formula; symmetry; case; functional; remark; Franck–Condon relaxation energy in charge state +1 after a vertical transition from charge state 0 [eV]; Huang–Rhys factor for lattice relaxation after the charge-state change 0 → +1, evaluated in charge state +1
InGaZnO4 (IGZO); P2/m, #10; H–N complex (H(i)–N(O)), cation-ordered structure, O site coordinated by 2 Ga + 2 Zn, average distance 2.03 Å, total magnetic moment 1 μB for q = +1 and 0 μB for q = 0, metastable configuration for q = +1; DFT-HSE06; "one charge is never the lowest (negative U); the pair isn't bound at some charges; from an extrapolated curve; such values missed their lab check"; 0.60; 15